DFT results

| Formula | Symmetry | Case | Functional | Formation energy E_f [eV] |
|---|---|---|---|---|
| K3WO3F3 | R3 | neutral O vacancy, 30-atom cell, from the pure elements | DFT (PBEsol) | 5.38 |
| Pd₉Au₂Ag | P4/mmm, #123 | neutral N interstitial (Nᵢ), 24 atoms per supercell, pure elements as reference | PET-OMat-S (machine-learned potential) | 2.29 |